Simulation summary

Compound & Symmetry & Method & Formation energy [eV per atom] \\
\hline
SnGaAu$_3$ & P2$_1$/m & PBEsol & -0.14 \\